DFT results

According to r2SCAN+rVV10, FrAlP₂S₇ [C2] has a mean electron mass of 1.40 electron masses.
At the r2SCAN+rVV10 level, C₆H₁₄N₈O₂ [C2/c] shows a mean electron mass of 8.70 electron masses.
According to r²SCAN, CuInHfSe4 [Imma] has a mean electron mass of 0.30 electron masses.
According to r2SCAN+rVV10, Cs₂RbPtO₂ (cesium rubidium platinum oxide) [Pnnm] has a mean electron mass of 11.00 electron masses.